Simulation summary

Measurements on BiTaO4 (phase not stated) find a band gap of 2.7 eV. Calculations on BiTaO4 (C2/c) with HSE yield a calculated electronic band gap of 4.11 eV.
With r²SCAN, we obtain for HoNiB4 (I4/mmm) a lowest principal value of ρe-ph at 300 K from the r2SCAN functional of 30.21 μΩ·cm, a resistivity ratio of the least conductive to the most conductive direction at the r2SCAN level of 1.1, a phonon-limited resistivity at 77 K from the Ziman formula (r2SCAN) of 2.70 μΩ·cm, a phonon-limited (1/ρ)(dρ/dT) at T = 300 K of 0.486 % per K, an electron transport lifetime τtr at 300 K (Drude model, r2SCAN) of 18.9 fs and a r2SCAN plasma frequency of 2.84 eV.
Calculations on IInPb3S3 (P3m1) with r2SCAN with spin-orbit coupling yield a valence-band-edge Rashba constant calculated with r²SCAN of 0.79 eV Å and a ΔE_valley (VBM, r2SCAN) of 0.000 meV.
Calculations on AuLaPb2 (P4/nmm) with GGA-PBE yield a ρ_calc of 10.94 g/cm^3, a signed distance to the hull of all other phases (positive above) of 52 meV atom⁻¹, a cohesive energy (E_coh) of 3.80 eV/atom and a density of states at the Fermi level of 0.54 per eV per atom.
With r²SCAN, we obtain for BaCuP (P63/mmc) a calculated electronic band gap of 0.00 eV.
With HSE, we obtain for Mg(SCN)2 (magnesium thiocyanate) (Pm) a calculated Eg (direct) of 3.31 eV.
With HSE06+D3, we obtain for InS3Sb (Pnma) a mean atomic volume of 22.5 Å³ per atom.
With r²SCAN, we obtain for NiSSn (Pca21) a ρ_calc of 6.81 g/cm^3, a signed distance to the hull of all other phases (positive above) of 6 meV atom⁻¹, a cohesive energy (E_coh) of 4.04 eV/atom and a density of states at the Fermi level of 0.10 per eV per atom.